{"compound": "Ge(111), with one H on each top Ge atom, after adsorbing 9.6 H per nm²", "system": "1.25 nm² cell", "method": "r²SCAN+rVV10", "remark": "a rebuilt layer, which a real surface needn't reach; this method missed its lab check on level shifts", "vacuum level shift relative to the unmodified surface, referenced to the electrostatic potential deep in the slab [eV]": 0.01}
{"compound": "initially bare Si0.5Ge0.5(100), with buckled dimers (p(2×2)), after adsorbing 1.6 Cl per nm²", "system": "1.23 nm² cell", "method": "RPBE//r²SCAN+rVV10", "remark": "one random arrangement of the alloy; r2SCAN+rVV10 missed its lab check on level shifts", "vacuum level shift relative to the unmodified surface, referenced to the electrostatic potential deep in the slab [eV]": 0.36}
{"compound": "rearranged F,NH-containing a-Si3N4 surface after adsorption of 1.7 HF molecules per nm²", "system": "A = 1.16 nm² per surface cell", "method": "r²SCAN+rVV10", "remark": "a rebuilt layer, which a real surface needn't reach; one patch of a glass that a learned potential made", "vacuum level shift relative to the unmodified surface, referenced to the electrostatic potential deep in the slab [eV]": -0.36}